DFT results

- amorphous HfO2 with 6.7 OH/nm², reaction O-H* + O-Hf(NMe2)3* → (O)2Hf(NMe2)2* + HNMe2 (later ligand exchange; following O-H* + Hf(NMe2)4 → O-Hf(NMe2)3* + HNMe2; the grafted Hf is bonded to one O and one OH of the surface), 1.19 nm² cell: r2SCAN+rVV10 (remark: one patch of a glass that a learned potential made) Bader charge on the reacting Hf atom in the transition state 2.52 e, Bader charge on the reacting N atom in the transition state -1.23 e
- α-cristobalite SiO2(101) with 4.9 single silanols per nm², reaction O-Hf(C5H5)(NMe2)2* + NH3 → O-Hf(NH2)(NMe2)2* + CpH (co-reactant's ligand exchange; following O-H* + HfCp(NMe2)3 → O-Hf(C5H5)(NMe2)2* + HNMe2; the grafted Hf is bonded to one O of the surface), 1.63 nm² cell: r2SCAN+rVV10 Bader charge on the reacting Hf atom in the transition state 2.55 e, Bader charge on the reacting N atom in the transition state -1.29 e, Bader charge on the reacting H atom in the transition state 0.34 e